Crystal	Symmetry	System	Functional	Remark	Result
SiGe3C4	P-43m	+2% uniaxial strain along [001]	PBEsol	-	minimum optical phonon frequency ω_min at the Γ point (imaginary modes negative) 209.2 cm^-1; direction-averaged optical dielectric constant 7.851; long-wavelength index of refraction (isotropic average) 2.802
NiPdSi2	P21, monoclinic	+3% biaxial strain in the (100) plane	PET-OMat-S (machine-learned potential)	-	atomic volume 13.3 A^3/atom
Sn2GeTe3	P-3m1, trigonal	-1% biaxial strain in the (11-20) plane	r2SCAN	doubtful	energy difference ΔE with respect to the unstrained lattice 2.021 meV per atom
HfNbSi2	Pmmn, orthorhombic	-	MACE-MPA-0 (machine-learned potential)	-	minimum optical phonon frequency ω_min at the Γ point (imaginary modes negative) -49.87 cm^-1